Simulation summary

[HISS+SOC] CaGa₂SiN₄ (100) [I-42m, No. 121], t_film = 4.9 Å: conduction band minimum below the vacuum level = 4.19 eV
[r2SCAN+rVV10] Mo₂Re₂S₅Te₃ [Pm, No. 6], neutral V_Re (4-fold site), pure-element reservoirs, 48-atom supercell: energy of formation = 1.45 eV
[LDA] SrAu₂AgZn₂ (10-10) [P-3m1, No. 164], t_film = 3.9 Å (remark: doubtful): average DOS within approximately ±0.2 eV of the Fermi level = 0.256 states/eV per atom
[PBEsol+DMFT] Rh5NiAl4 [P4/mmm]: largest paramagnetic-state d-shell local moment at long times = 0.694 μ_B, largest unscreened (instantaneous) d-shell local moment = 1.159 μ_B, quasiparticle mass enhancement 1/Z = 1.970
[optPBE-vdW] La3Ga4Cl [I4/mcm], Se substituting for Cl, 1 in 4: average DOS within approximately ±0.4 eV of the Fermi level = 0.407 states/eV per atom
[GGA-PBEsol] Rb₂K₂BeAs₂ (11-20) [R-3m, No. 166], t_film = 5.7 Å: IP = 1.89 eV
[GGA-PBEsol] Al₄NP₂Sb [Pmm2, No. 25]: calculated bandgap = 0.00 eV
[r²SCAN] Hf₂N₂O (100) [C2/m, No. 12], t_film = 11.1 Å: mean distance to the closest neighbouring atom = 2.073 Å, slab thickness between the outermost nuclei = 9.782 Å, smallest interatomic separation = 1.951 Å
[GGA-PBEsol] Ga₂PAs, (0001)-cut slab, ca. 13 Å thick, outermost gallium exchanged for aluminum: vacuum work function = 3.92 eV
[HSE] Mg5Sc3 [Cmmm], Nb substituting for Sc (14-fold site), 1 in 12: average DOS within approximately ±0.4 eV of the Fermi level = 0.606 states/eV per atom
[HSE] AuSnBi (110) [F-43m, No. 216], t_film = 4.8 Å: calculated bandgap = 0.00 eV
[r2SCAN+rVV10] HfRuSb [F-43m], neutral Hf vacancy, 24-atom cell, from the pure elements (remark: doubtful: it includes the strain energy of another functional's geometry): energy of formation = 2.95 eV
[GGA-PBEsol] RuIr3Co [C2/m]: magnetic moment = 0.34 μB per atom
[GGA-PBEsol] Fe4Pt5 [I4/mmm], (110) surface, 5.7 Å film: vacuum work function = 5.06 eV
[HSE] double perovskite La₂NiRuO₆ (010), t_film = 8.5 Å: surface energy σ = 1.27 J/m2
[HSE] Sc2MnRh3 [Cmmm], (010) surface, 13.1 Å film (remark: doubtful: it includes the strain energy of another functional's geometry): surface energy σ = 1.99 J/m2
[EAM (force field)] Co₂Pt (100) [C2/m, No. 12], t_film = 15.4 Å: surface energy σ = 2.78 J/m2
[HSE] MgHgSe2 [P1], neutral Se vacancy (site 2 of 4), 32-atom cell: calculated max. energy gap near E_F = 1.884 eV, calculated electronic gap between occupied and empty levels = 1.884 eV
[r²SCAN] CuIn [P6/mmm], (10-10) surface, 10.7 Å film (remark: doubtful): average DOS within approximately ±0.2 eV of the Fermi level = 0.413 states/eV per atom
[HSE] Mg₃YLu₃Co₂ [Pm, No. 6]: V/N = 23.1 Å³/atom
[r²SCAN] ScIn₃N₄ [R3m, No. 160], As_N (site 2 of 4), sublattice concentration 1/16: lattice parameter a = 3.564 Å, cell length c = 34.87 Å, average nearest-neighbor distance at the 4-coordinate dopant site = 2.468 Å, change in average atomic volume = 4.062 %
[PET-OMat-S (machine-learned potential)] ScInAl₂N₄ (010) [C2/m, No. 12], t_film = 7.6 Å: surface energy σ = 2.12 J/m2
[HSE] CuHgSI (010) [Pna2₁, No. 33], t_film = 8.3 Å: mean distance to the closest neighbouring atom = 2.384 Å, slab thickness between the outermost nuclei = 6.628 Å, smallest interatomic separation = 2.210 Å
[PBEsol+DMFT] CaFe₂BiO₆ [R3, No. 146], Mn_Fe (site 2 of 2), Mn doping level: 12.5%: largest paramagnetic-state d-shell local moment at long times = 4.323 μ_B, largest unscreened (instantaneous) d-shell local moment = 4.404 μ_B